DFT results

Task: estimate the r2SCAN result for Sr8Fe2O7N2 [No. 12].
Answer: density ρ 5.17 g/cm3 and atomization energy per atom 5.06 eV atom⁻¹

Task: estimate the HSEsol result for BeAl2Se4 [No. 160].
Answer: magnetic moment 0.00 Bohr magnetons per atom

Q: What does r²SCAN+rVV10 give for NaTlIn2Se4 [No. 187]?
A: The magnetic moment is 0.00 Bohr magnetons per atom.

Task: estimate the r2SCAN result for YbPt3 [No. 221].
Answer: max. atomic moment 0.62 μB, net magnetization 0.00 T, magnitude of the spin polarisation P at the Fermi energy 0.0 % and E(lowest non-FM order) − E(FM) -15 meV per magnetic atom